Formula & Case & Theory & d_Ti-Ge (new bond, final state) [Å] \\
\hline
Ge(100)-(2×1) with H-Ge-Ge-H surface dimers & reaction Ge-H* + TiCl4 → Ge-TiCl3* + HCl (ligand exchange on a hydrogen-ended surface), 1.28 nm² surface cell & r²SCAN+rVV10 & 2.54 \\